Calculated properties

| Formula | Space group | Theory | Modulus of rigidity [GPa] | Elastic modulus [GPa] |
|---|---|---|---|---|
| Gd2OS2 | P21/c | r2SCAN+rVV10 | 45 | 117 |
| Cu3BrCl2 | I-4m2 | r2SCAN+rVV10 | 9 | 25 |
| Mn4LiO8 | I41/a | r2SCAN+U | 108 | 273 |
| zinc-blende BeSe | F-43m | r²SCAN | 57 | 138 |